First-principles data

[r²SCAN+rVV10+SOC] SnPtS4 (P2/m), sheet, 3 layers: electron affinity = 4.98 eV
[GGA-PBEsol] GaInAsSb (P3m1), (11-20)-oriented surface, d_slab = 4.3 Å: electron affinity = 3.74 eV
[GGA-PBEsol] ordered Ga0.5Al0.5N (R3m), (11-20)-oriented surface, d_slab = 7.8 Å: electron affinity = 3.76 eV
[GGA-PBE] ordered Si0.5Sn0.5 (P63mc), (10-10)-oriented surface, 7.4 Å thick hydrogen-passivated film: electron affinity = 3.63 eV
[r²SCAN] PbHCl (P63/mmc), (11-20)-oriented surface, d_slab = 7.8 Å: electron affinity = 3.22 eV
[GGA-PBEsol] InAlO3 (R3c), (11-20)-oriented surface, d_slab = 7.7 Å: electron affinity = 4.85 eV
[PBE+D3(BJ)] cubic Ag2O (Pn-3m), (111)-oriented surface, d_slab = 5.4 Å: electron affinity = 4.57 eV
[PBE+D3(BJ)] ordered In0.75Ga0.25Se (Pm), two-dimensional structure, layer number N = 1 (remark: doubtful): electron affinity = 4.41 eV
[r²SCAN+D3(BJ)] MgCd2Cl6 (P-31m), two-dimensional structure, 2-layer-thick film: electron affinity = 3.63 eV
[GGA-PBE] ordered PbTe0.5S0.5 (R-3m), (11-20)-oriented surface, d_slab = 4.4 Å: electron affinity = 3.27 eV
[GGA-PBE] Bi2Te2Se, two-dimensional structure: electron affinity = 4.59 eV
[GGA-PBEsol] ordered Sn0.5Ge0.5O2 (I41md), (110)-oriented surface, d_slab = 4.6 Å: electron affinity = 6.11 eV